Within r2SCAN meta-GGA, Fe2CoB2 (space group Immm, no. 71) is found to have an average DOS within approximately ±0.2 eV of the Fermi level of 0.593 states/eV per atom, a spin polarization P close to the Fermi level of -60.28 % and a largest single-site spin moment (m_max) of 2.308 μ_B.
Na3Sc3Ga2N6 (space group P-6, no. 174) (+1.6% biaxial strain in the (0001) plane) was studied in r2SCAN meta-GGA, where its calculated electronic band gap equals 0.21 eV.